{"compound": "1L-SiSe in the SnS-type phase", "system": "polar input structure, geometry optimized", "method": "LDA", "remark": "not checked against measurements; another form is lower than the polar one", "in-plane lattice constant along armchair [Å]": 3.963, "zigzag lattice constant [Å]": 3.794, "distance between the top and bottom atomic planes [Å]": 2.53, "polar displacement of the metal atoms along the armchair direction [Å]": 0.279}
{"compound": "Janus monolayer Pb2SSe of SnS type with Pb–S in the top sublayer and Pb–Se in the bottom sublayer", "system": "polar input structure, geometry optimized", "method": "r2SCAN+rVV10", "remark": "not checked against measurements", "in-plane lattice constant along armchair [Å]": 4.316, "zigzag lattice constant [Å]": 4.281, "distance between the top and bottom atomic planes [Å]": 2.85, "polar displacement of the metal atoms along the armchair direction [Å]": 0.126, "in-plane electric polarisation (P_2D) [pC/m]": 97, "ΔV (vacuum above minus vacuum below) [V]": 0.093}